DFT results

AuNbTiHf (space group P4mm) by r2SCAN -> bulk elastic modulus 146 GPa
LaCaSi (space group Pnma) by r2SCAN (remark: metallic, and in good metals electrons carry most of the heat) -> bulk modulus divided by modulus of rigidity 1.71, longitudinal sound velocity v_L 4.67 km/s, shear wave velocity 2.68 km/s, Debye sound velocity v_D 2.97 km/s, Debye temperature θ_D 289 K, amorphous limit of the lattice thermal conductivity 0.59 W m-1 K-1
SnInCu4Mn2 (space group R-3m) by r2SCAN -> hyperbolic bandwidth 0.00 eV, mean imaginary part of the interband dielectric function from 800 to 2500 nm 12
Na2SiTeO6 (space group R3) by r2SCAN -> non-SOC r2SCAN band gap 4.12 eV
Bi2CaSr2 (space group P-3m1) by r2SCAN+rVV10 -> electron band mass 0.14 m_0
In2GaI8 (space group C2/m) by r2SCAN+rVV10 -> magnetic moment 0.00 Bohr magnetons per atom
Al4Ga2PtY (space group P4/mmm) by r2SCAN -> bulk elastic modulus 105 GPa
Ti10CSb6 (space group P-31m) by r2SCAN -> mean imaginary part of the interband dielectric function from 800 to 2500 nm 38
Np2TlK2O7 (space group P-1) by r2SCAN+U -> magnetic moment 0.00 Bohr magnetons per atom
Mn5MoV4 (space group P4/mmm) by r2SCAN -> average volume per atom 13.4 Å3/atom
PtIrNi2 (space group P4/mmm) by r2SCAN -> mean Ni Bader volume 9.7 Å3, mean Ir Bader volume 15.6 Å3, mean Pt Bader volume 16.2 Å3
FeGeMoO6 (space group P4_2nm) by r2SCAN+U -> n(Fe 3d) per atom summed over filled states 5.6, VBM-referenced center of mass of the occupied Fe 3d partial DOS -5.90 eV, n(Ge 4s) per atom summed over filled states 0.6, VBM-referenced center of mass of the occupied Ge 4s partial DOS -8.09 eV, n(Ge 4p) per atom summed over filled states 0.9, VBM-referenced center of mass of the occupied Ge 4p partial DOS -5.31 eV
Pt5NiMg6 (space group Cmmm) by r2SCAN -> bulk elastic modulus 130 GPa
Mg4PdAg2Au (space group R-3m) by r2SCAN -> closest Mg–Ag contact distance 2.76 Å, closest Mg–Pd contact distance 2.81 Å, closest Mg–Au contact distance 2.82 Å
Al3NiSc (space group Pnma) by r2SCAN -> intraband plasma frequency 3.54 eV, root-mean-square Fermi velocity 4.16 ×10⁵ m/s, λ × ρ_0 17.5 ×10⁻¹⁶ Ω m², minimum plasma frequency 2.19 eV, maximum plasma frequency 4.94 eV, ρ_0λ along the best axis 9.25 ×10⁻¹⁶ Ω m²
Cs2MnSn3O8 (space group R3m) by r2SCAN+U -> closest Sn–O contact distance 2.07 Å, closest Mn–O contact distance 2.13 Å, closest Cs–O contact distance 2.91 Å
SnRuMnNb (space group F-43m) by r2SCAN -> mean Nb Bader volume 14.8 Å3, mean Mn Bader volume 12.6 Å3, mean Ru Bader volume 19.0 Å3, mean Sn Bader volume 18.3 Å3
Cr3VTa2 (space group R-3m) by r2SCAN -> modulus of elasticity in shear 99.3 GPa, Young's modulus 263 GPa, Poisson's ratio 0.32, density 11.3 g/cm^3, bulk modulus of elasticity 248 GPa, Ranganathan–Ostoja-Starzewski anisotropy index 0.04
Ni10LaBa (space group Pmmm) by r2SCAN -> density of electronic states at ε_F 0.71 per eV per atom
Al5Co6Sc (space group Cmmm) by r2SCAN -> mean Sc Bader volume 9.1 Å3, mean Co Bader volume 17.7 Å3, mean Al Bader volume 5.8 Å3
ZnRh4La2P3 (space group P-4m2) by r2SCAN -> magnitude of the Zn quadrupole coupling constant 3.99 MHz, maximum zinc nuclear quadrupole resonance (NQR) frequency 1.20 MHz
Co3Zn5 (space group Cmmm) by r2SCAN -> CIELAB lightness 74, CIELAB a* -1, CIELAB yellow-blue coordinate b* -2, chroma C* 2
Rh6FeB3 (space group Cm) by r2SCAN -> EFG V_zz (Fe) -1.50 ×10²¹ V/m², quadrupole asymmetry parameter for iron 0.85
Ca2Sb3 (space group Pnna) by r2SCAN+rVV10 -> Ca 3d contribution to N(E_F) in states per eV per Ca atom 0.092, Sb 5s contribution to N(E_F) in states per eV per Sb atom 0.030, Sb 5p contribution to N(E_F) in states per eV per Sb atom 0.22